## LaOSb (P21/m)
HSE06 with spin-orbit coupling results
Eg (HSE06+SOC): 0.22 eV

## IrSSn3 (C2/c)
HSE06 with spin-orbit coupling results
Eg (HSE06+SOC): 0.53 eV
E_inv (HSE06, negative for inverted bands): 0.59 eV